bare Ru(0001) versus methylated amorphous SiO2 (a model of SiOCH), with 2.8 Si-CH3 and 1.4 OH per nm², initial uptake of RuO4 after the inhibitor aniline (100 Pa; a layer with a one-molecule gap in each cell wherever it stays), precursor at 10 Pa by transition-state theory on r²SCAN+rVV10 (no better than guessing on published processes) (remark: this method missed its lab check on sticking probabilities; first steps on ideal surfaces, not a film's selectivity; one patch of a glass that a learned potential made; the slab may have a lower form; this approach missed its lab check on selectivity; uptake on Ru(0001) may be too high; uptake on SiOCH is rough) → log10 of the uptake rate on Ru(0001) over that on SiOCH (150 °C) 13.2, log10 of the uptake rate on Ru(0001) over that on SiOCH (250 °C) 11.5, log10 of the uptake rate on Ru(0001) over that on SiOCH (350 °C) 10.2